Computed values

[r²SCAN+rVV10//rev-vdW-DF2] splitting of an acac ligand from adsorbed Ru(acac)3, giving adsorbed Ru(acac)2 and co-adsorbed acac, on the ruthenium (0001) surface precovered with 5.0 CH3 per square nanometre, 1.59 nm² cell, acac: acetylacetonate (remark: the same calculation in rev-vdW-DF2 missed its lab check on clean surfaces' barriers; the barrier may be too high, as the path starts above the reactants' lowest state; a lower path may have been missed): activation barrier relative to the adsorbed reactant = 2.11 eV, saddle-point energy with respect to the gaseous reactant = 0.48 eV
[rev-vdW-DF2] SiCl4* scission to SiCl3* + Cl* on Si-terminated CoSi2 (111) precovered by 3.4 C5H4Et (EtCp) nm⁻², surface cell area 1.49 nm² (remark: this method missed its lab check on clean surfaces' barriers; the layer has a lower arrangement that the search missed; the barrier may be too low, as DFT didn't follow the whole path): activation barrier relative to the adsorbed reactant = 1.63 eV, saddle-point energy with respect to the gaseous reactant = 1.26 eV
[rev-vdW-DF2] transformation of surface-bound Hf(NH3)I into surface-bound Hf(NH2)(HI) on the hafnium/nitrogen-terminated (100) face of HfN (remark: this method missed its lab check; probably too high; only an estimate, as no saddle converged; a reactant or product has no intact minimum): activation barrier relative to the adsorbed reactant = 1.00 eV
[r²SCAN+rVV10//rev-vdW-DF2] O–P bond scission of PO* to O* + P* over Rh(100) (remark: the same calculation in rev-vdW-DF2 missed its lab check): activation barrier relative to the adsorbed reactant = 1.62 eV
[rev-vdW-DF2] elementary step MoO2Br2* → MoO2Br* + Br* on CO-covered Mo(110) with 10.7 preadsorbed CO per nm², surface cell area 1.12 nm² (remark: this method missed its lab check on clean surfaces' barriers; it may split as it lands; the saddle has no imaginary mode on a rigid slab): activation barrier relative to the adsorbed reactant = 0.44 eV
[RPBE//rev-vdW-DF2] surface reaction IrF_ad → Ir_ad + F_ad on Si/Ir(111) (Si precoverage 16.5 atoms nm⁻²), surface cell area 1.03 nm² (remark: the surface itself rearranges; the layer rearranges into a lower form than its reference; the layer has a lower arrangement that the search missed; counts from the reactant's rearranged layer; the top may be too high, as its layer is in a higher form than the reactant's; the layer is metastable): activation barrier relative to the adsorbed reactant = 0.34 eV
[optB88-vdW//rev-vdW-DF2] reaction Ni(CH2CHCH2)(Cp)* → Ni(cyclo[CCHCHCHCH])(CH2CHCH2)* + H* on Si-terminated NiSi2(111) precovered with 7.8 Cl per nm², surface cell area 1.15 nm² (remark: the same calculation in rev-vdW-DF2 missed its lab check on clean surfaces' barriers; the surface itself rearranges; the layer rearranges into a higher form than its reference, and a lower one may exist; a lower path may have been missed): activation barrier relative to the adsorbed reactant = 2.27 eV, saddle-point energy with respect to the gaseous reactant = 1.42 eV
[RPBE//rev-vdW-DF2] breakdown of Pt(CH3)2(CO) already adsorbed on platinum (111) into Pt(CH3)(CO)* and CH3*: activation barrier relative to the adsorbed reactant = 0.67 eV
[optB88-vdW//rev-vdW-DF2] SiH2Cl2* → SiHCl2* + H* on Ni/Si-terminated NiSi(111) with 2.6 preadsorbed PF3 per nm², surface cell area 1.16 nm² (remark: the same calculation in rev-vdW-DF2 missed its lab check on clean surfaces' barriers; the barrier may be too high, as the path starts above the reactants' lowest state; the layer rearranges into a higher form than its reference, and a lower one may exist): activation barrier relative to the adsorbed reactant = 0.77 eV, reverse barrier referenced to the products adsorbed separately = 2.05 eV, saddle-point energy with respect to the gaseous reactant = 0.28 eV
[RPBE//rev-vdW-DF2] Al(CH3CH(CH2)CH3)2Cl → Al(CH3CH(CH2)CH3)2 + Cl (all species adsorbed, NiAl(100), Al termination): activation barrier relative to the adsorbed reactant = 0.15 eV, saddle-point energy with respect to the gaseous reactant = -0.57 eV
[optB88-vdW//rev-vdW-DF2] Zr(CH3CH(CH2)CH3)Br3* -> ZrBr3* + CH3CH(CH2)CH3* on D023-ZrAl3(110), Al terminated (remark: the same calculation in rev-vdW-DF2 missed its lab check): activation barrier relative to the adsorbed reactant = 0.50 eV
[r²SCAN+rVV10//rev-vdW-DF2] reaction acac* → CH3C(CH)O* + CH3CO* on Al/Ru-terminated RuAl(110), acac: acetylacetonate (remark: the same calculation in rev-vdW-DF2 missed its lab check; the slab's lower magnetic state isn't used): activation barrier relative to the adsorbed reactant = 0.77 eV
[RPBE//rev-vdW-DF2] the reaction Cu(cod)* → Cu(cyclo[CH2CH2CHCHCH2CHCHCH])* + H* on Al/Cu-terminated η2-CuAl(001) (axes b < c < a), cod: 1,5-cyclooctadiene (remark: the barrier may be too low, as DFT didn't follow the whole path): activation barrier relative to the adsorbed reactant = 1.06 eV
[r²SCAN+rVV10//rev-vdW-DF2] reaction Al(dmap)Cl* → Al(dmap)* + Cl* on Al/Cu-terminated θ-CuAl2(101), dmap: 1-dimethylamino-2-propoxide (remark: the same calculation in rev-vdW-DF2 missed its lab check): activation barrier relative to the adsorbed reactant = 0.69 eV